transition-state theory with Eckart tunneling on PBE0-D3(BJ)//ωB97X-D3(BJ) run on the gas-phase reaction Ru(tmm)(CO)2 + SiH3NHSiH3 → RuH(N(SiH3)2)(tmm)(CO)2, second reactant: a molecular model of an imide bridge; surface modeled: silicon nitride; tmm: trimethylenemethane (remark: not checked against measurements; in ωB97M-V at 300 °C it's limited by the product's own Gibbs energy, so only an upper bound; the pair has a much lower bound form, so the molecule may stay on the site instead; a species has a lower, rearranged form; needs a change of spin, so may be far slower; a species is a high-lying triplet, not what would really form) finished: log10 of the singlet-channel high-pressure limiting rate coefficient in cm³ molecule⁻¹ s⁻¹ at 100 °C = -36.1, log10 of the singlet-channel high-pressure limiting rate coefficient in cm³ molecule⁻¹ s⁻¹ at 200 °C = -31.4, log10 of the singlet-channel high-pressure limiting rate coefficient in cm³ molecule⁻¹ s⁻¹ at 300 °C = -28.2, log10 of the singlet-channel high-pressure limiting rate coefficient in cm³ molecule⁻¹ s⁻¹ at 400 °C = -26.0
rev-vdW-DF2 run on Si-terminated hexagonal MoSi₂(101̄1) with adsorbed NH₂ finished: shortest N–Si bond length between adsorbate and surface = 1.84 Å, shortest N–Mo bond length between adsorbate and surface = 2.31 Å, max. N-H bond length (adsorbate) = 1.03 Å
HSE06 + Boltzmann transport with a constant relaxation time run on BaAu₅ [P6/mmm, hexagonal], crystal structure from r2SCAN (remark: the same calculation in r2SCAN missed its lab check on Hall coefficients for a constant mean free path; a component's sign depends on the scattering that is assumed; so anisotropic that a polycrystal's value can lie far from the mean) finished: ordinary RH at 295 K (H ∥ a, low-field limit, negative if electron-like) = 0.445 ×10⁻¹⁰ m³/C, weak-field ordinary Hall constant at 295 K for a c-axis field (positive if hole-like) = -3.19 ×10⁻¹⁰ m³/C, ordinary ⟨RH⟩ (295 K, B → 0, orientation average) = -0.768 ×10⁻¹⁰ m³/C
r2SCAN meta-GGA run on amorphous In-Zn oxide (In:Zn = 1:2), O atom (bonded to 2 In and 2 Zn; 3.81 Å from the defect) at interstitial H (charge +1; as a hydroxyl; nearest metals Zn at 2.4 Å, Zn at 2.6 Å, Zn at 2.6 Å, In at 2.7 Å and In at 2.8 Å) (remark: such values missed their lab check; a learned potential made the glass) finished: ¹⁷O quadrupolar coupling constant C_Q = 2.24 MHz, η (EFG) = 0.04
scalar-relativistic r2SCAN run on an isolated pair of neutral I and Os atoms, lowest electronic state found, head-on collision, by centre-of-mass energy (remark: not checked against measurements) finished: closest-approach distance at 300 eV = 1.015 Å, closest-approach distance at 1000 eV = 0.760 Å, closest-approach distance at 3000 eV = 0.560 Å
B2GP-PLYP-D3(BJ)//ωB97X-D3(BJ) run on gas-phase dissociative electron attachment e⁻ + NHSiMe3 → (CH3)3SiN + H⁻, parent molecule: trimethylsilylaminyl radical (remark: not checked against measurements) finished: minimum energy thermochemically required for the reaction at 0 K = 3.51 eV
rev-vdW-DF2//r2SCAN+rVV10 run on (100) surface of β-ZrF₄ with one ZrF₄ unit added, reaction Zr(CH3)3* + F* + Al(CH3)3(g) → Zr(CH3)4* + AlF(CH3)2(g) at the added Zr atom (originally bonded to 6 F), simulation cell with a 1.54 nm² cross-section parallel to the surface (remark: not checked against measurements) finished: reaction energy for uptake of the ligand = 0.67 eV
r2SCAN meta-GGA run on diffusion of the interstitial C along the Σ5 (310)[001] symmetric tilt grain boundary in CsCl-type NiAl (remark: not checked against measurements) finished: segregation energy relative to the same defect in bulk NiAl (negative = favourable) = -2.00 eV